Simulation summary

LiAg2PCl6 (space group R3), -2% biaxial strain in the (0001) plane; rev-vdW-DF2; mean atomic volume 32 Å3/atom
IrPt2Al4 (space group C2/m); r2SCAN meta-GGA; mean atomic volume 16 Å3/atom
W3Mo3Pt2 (space group P-4m2), -1.2% biaxial strain in the (001) plane; DFT (PBEsol); mean atomic volume 15 Å3/atom
MoCl₆ (space group P3̄1m), under 0.5 GPa pressure; r2SCAN+D3(BJ); mean atomic volume 24 Å3/atom